We ran r2SCAN on r2SCAN+rVV10 geometries on one CO molecule in borophosphosilicate glass (BPSG) with 3 B and 2 P atoms per 14 Si atoms (Si28B6P4O75 cell) (remark: not checked against measurements; the glass is a bond-switching model; in some cells what the saddle joins is unconfirmed, or the top is approximate, as no saddle converged) and found that its median permeation barrier over 5 cells (highest point on the lowest-barrier path through the glass, relative to the free gas) is 0.96 eV and its overall diffusion barrier along the optimal minimum-energy path (MEP) through the glass, referenced to the lowest-energy site (5-cell median) is 0.97 eV.
We ran PBEsol on r2SCAN geometries on Cu impurity in cubic RuTi [Pm-3m, no. 221] (rich limits set by the pure elements or spontaneous vacancies, ignoring other compounds) (remark: the same calculation in r2SCAN missed its lab check; this route is in doubt) and found that its activation energy for Ru-vacancy-mediated diffusion at equilibrium under Ru-rich conditions, referenced to the most stable site is 7.96 eV and its equilibrium activation energy for diffusion by the Ru vacancy mechanism, relative to its most stable site (Ti-rich limit) is 5.13 eV.
When the reaction O-H* + Ru(EtCp)2 → O-Ru(EtCp)* + EtCpH (Ru(EtCp)2 = bis(ethylcyclopentadienyl)ruthenium) at a full inhibitor layer of 1,2,4-triazole (bound by triazole + OH* → C2H2N3* + H2O; 3.4 per nm²) on amorphous SiO2 with 4.1 OH/nm² (1.45 nm² cell, gas at 10 Pa) is calculated with transition-state theory on rev-vdW-DF2//r2SCAN+rVV10 (remark: not checked against measurements; from a constrained structure, not a true saddle; one patch of a glass that a learned potential made; the slab has a lower form; with estimated vibrations), the log10(k/s⁻¹) from the adsorbed state at 250 °C is -46.4.
We ran r2SCAN ΔSCF on HSE06 geometries on an O atom (bonded to 4 La at 2.33 to 2.57 Å; 5.7 Å into the amorphous La2O3 from the interface) in a stack of a-La2O3-coated a-HfO2 (remark: atoms' shifts narrowly missed their lab check; one small model of the interface) and found that its core-level shift (CLS) of O 1s from its mean binding energy at interior sites of the amorphous La2O3 is -0.07 eV.
When a surface Hf atom (bonded to 6 O, and to O of the adsorbate; 0.8 Å below the adsorbate-free surface's top heavy atom; one of 2 alike) beside reacted H2O2 (split into HO2 (on Hf) and H (on O)) on bare, unpassivated (-111) surface of the monoclinic polymorph of HfO2 (coverage 0.76 per nm²) is calculated with HSE06 ΔSCF on r2SCAN+rVV10 geometries (remark: its lab check passed, but had no case like this; other products may be lower; less sure for a transition metal in a compound), the hafnium 4f7/2 core-electron binding energy shift (ΔCEBE) from the same level in the substrate is -0.05 eV.
We ran rev-vdW-DF2//r2SCAN+rVV10 on the ligand transfer O* + SF4 → O-SF3* + F*, which hands F to a top Cu atom (originally bonded to 1 O) on bare Cu2O(111) (1.24 nm² cell) (remark: not checked against measurements; a barrierless path may exist; its electronic state is in doubt; much of the barrier may be the way back from a partly reacted state; other bonds change too) and found that its energy barrier for the back reaction is 1.72 eV.
When tetragonal Cu3AsSe4 [I-42m, no. 121] (r2SCAN structure) is calculated with r2SCAN+SOC, the ballistic conductance per unit area across the (001) plane is 0.129 ×10¹⁵ S/m², the ballistic conductance per unit area across the (100) plane is 0.147 ×10¹⁵ S/m², the ballistic conductance per unit area across the (110) plane is 0.151 ×10¹⁵ S/m², the ballistic conductance per unit area across the (101) plane is 0.144 ×10¹⁵ S/m² and the ballistic conductance per unit area across the (111) plane is 0.149 ×10¹⁵ S/m².
When Mo-doped Σ5 (210)[001] symmetric tilt grain boundary in fcc Rh (substituting for Rh, 1.24 solute atoms per nm²) is calculated with LAK + Landauer transport (remark: the same calculation in r2SCAN missed its lab check on pure metals' clean boundaries; may not be converged), the added area-specific resistance vs. the undoped boundary is 0.050 fΩ m², the RA product is 0.352 fΩ m², the mean electron reflectivity is 45.5 % and the conductance per area from the Landauer formula is 1.294 ×10¹⁵ S/m².
We ran r2SCAN on the fluorine-on-oxygen substitutional defect in amorphous indium-gallium-zinc oxide (In:Ga:Zn molar ratio of 1:3:6) (charge +1, as a fluoride ion, with F bonded to Zn at 1.99 Å, Zn at 2.08 Å, Zn at 2.17 Å) (remark: a learned potential made the glass) and found that its ω_max of the defect (harmonic, host fixed) is 342 cm⁻¹ and its Bader partial charge on that fluorine is -0.79 e.
When splitting of chemisorbed SiH2OH into adsorbed SiHOH and a hydrogen adatom on Si-terminated WSi2(112) with the tetragonal structure is calculated with r2SCAN+rVV10//rev-vdW-DF2 (remark: not checked against measurements), the reaction energy at infinite separation of the adsorbed species is -0.32 eV.
When C6H6* on Al-terminated γ-TiAl(110) (1.37 nm² cell) is calculated with rev-vdW-DF2, the work function for an areal density of 2.9 adsorbates per nm² is 3.87 eV and the average Bader charge per adsorbate at a coverage of 2.9 nm⁻² is -0.05 e.
When substitutional Bi on the Ti site in amorphous Ti42C17N41 (mean over sites) is calculated with r2SCAN (remark: not checked against measurements; a learned potential made the glass; some hops differ from the host atom's; sites were chosen for an easy hop of the host's atom), the impurity–vacancy binding energy with a neighboring V_Ti (positive values mean attraction) is 1.23 eV and the ΔQ relative to Ti self-diffusion (ΔE_m − E_b, vacancy mechanism, E_b > 0 for attraction) is -1.94 eV.
When gaseous SnMe2Br2⁻ (doublet, anion of: dibromodimethyltin) is calculated with ωB97X-D3(BJ), the Hirshfeld partial charge on tin is 0.27 e, the Hirshfeld charge per methyl ligand is -0.20 e, the partial charge per Br atom (Hirshfeld) is -0.43 e, the Hirshfeld spin population ρ_spin(Sn) is 0.55, the Hirshfeld spin population per CH3 ligand is 0.07 and the Hirshfeld spin population on each Br atom is 0.15.
We ran r2SCAN+rVV10 on polar orthorhombic (Pca21) HfO2 with Ti on 6.25% of the cation sites ((111) film at -1% biaxial strain, one quasi-random Hf30Ti2O64 cell) and found that its Ti effective coordination number is 6.2, its mean bond distance of Ti to its bonded neighbours is 2.024 angstrom, its Hf effective coordination number is 6.8, its mean bond distance of Hf to its bonded neighbours is 2.122 angstrom, its O effective coordination number is 3.4 and its mean bond distance of O to its bonded neighbours is 2.113 angstrom.
We ran optB88-vdW//rev-vdW-DF2 on N2H4* dissociation to NH2NH* and H* on the PhEt-covered Mo(110) surface (1.1 PhEt/nm²) (1.75 nm² cell, PhEt: ethylbenzene) (remark: the same calculation in rev-vdW-DF2 missed its lab check on clean surfaces' barriers) and found that its E_a from the adsorbed reactant is 0.55 eV and its transition-state energy relative to the separately adsorbed products is 1.83 eV.
When gaseous RhCl(CO)3 (name: tricarbonylchlororhodium) is calculated with ωB97M-V without VV10//ωB97X-D3(BJ) (remark: not checked against measurements), the average static electronic dipole polarizability is 13.8 Å³.
We ran scalar-relativistic Hartree-Fock on an isolated neutral Ar–Ba atom pair (lowest electronic state found, spin-unrestricted) (remark: unlike r2SCAN's) and found that its number of excess majority-spin electrons at a distance of 1.3 Å is 2 and its number of excess majority-spin electrons at a distance of 1.5 Å is 0.00.
When chemical (antisite) disorder in cubic Al2Sc [Fd-3m, no. 227] (long-range order parameter 0.76, where 1 is ordered and 0 random) is calculated with r2SCAN on PBEsol geometries, the g(E_F), electronic density of states per atom at the Fermi level is 0.57 states/(eV atom) and the ΔE per atom with respect to the ideal crystal is 0.149 eV atom⁻¹.
When Zr-substituted anatase TiO2 (2 Zr on Ti sites per 8 formula units) (one quasi-random cell, stress-free, space group P-1) is calculated with r2SCAN+rVV10 (remark: not checked against measurements), the computed bandgap energy is 2.58 eV.
When boron incorporated on the silicon sublattice next to a silicon-site vacancy in zinc-blende Si0.5Ge0.5 (an ordered alloy, charge -1, spin 1, about Cs symmetry, nucleus: Si with 4 Ge at 2.40 to 2.42 Å, 2.42 Å from the atom with the most spin, mean of 2 alike) is calculated with PBEsol on HSE06 geometries, the Voronoi spin population of the atom is 0.054 electrons.
When the aqueous 1:1 reaction of [In(H2O)6]³⁺ with the C4H2O4²⁻ anion yielding [In(C4H3O4)(OH)(H2O)4]⁺ plus H2O (ligand, in any protonation state: maleate) is calculated with r2SCAN-D4/SMD//B3LYP-D4 with 12 explicit outer waters (remark: the same calculation in ωB97M-V/SMD missed its lab check; the method's mean absolute error on like measurements is 1.9 log units), the log K for binding at 25 °C is 6.0.
We ran ωB97M-V/SMD//B3LYP-D4 on nucleophilic cleavage of the Ge–O bond in GeH3-OH by aqueous F⁻ (3 further explicit waters, etchant at 1 mol/L, associative path) (remark: this method missed its lab check; the change with temperature is unreliable; rough, as its top isn't a saddle) and found that its Gibbs free energy barrier at 80 °C (largest rise from the reactants or any preceding minimum) is 94.0 kJ/mol and its log₁₀(k_TST/s⁻¹) per bond (80 °C, [etchant] = 1 M) is -1.0.
When an N dangling bond (backed by three Ga) near the interface of Si3N4 on the polar faces of GaN (0.9 Å into the GaN from interface 2, the N face, (000-1), of GaN against Si3N4, total charge 0, reaction: N• + H2 → N-H + H) is calculated with HISS (remark: one path at one site in one model; the released atom ends up bonded, not free; not checked against measurements), the barrier height for the reverse reaction is 1.20 eV.
We ran HSE06-D3(BJ)//r2SCAN+rVV10 on the reaction [C6H4N3]* + HfCp(NMe2)3 → NMe2* + [C6H4N3]Hf(C5H5)(NMe2)2 (HfCp(NMe2)3 = (cyclopentadienyl)tris(dimethylamido)hafnium) at a full inhibitor layer of benzotriazole (bound by benzotriazole + NH2* → C6H4N3* + NH3; 3.4 per nm²) on non-crystalline Si3N4 with 4.3 surface NH2 and 4.3 surface NH per square nanometer (1.16 nm² cell) (remark: not checked against measurements; from a constrained structure, not a true saddle; its edge-sharing tetrahedra may be unusually reactive; one patch of a glass that a learned potential made; the slab has a lower form) and found that its saddle-point energy relative to the isolated reactants is 4.60 eV and its surface reaction barrier starting from the adsorbed state is 5.42 eV.